First-principles data

EV93 predicts that the gadolinium bismuth oxide Gd2BiO2 (No. 139) has a calculated band gap of 0.00 eV.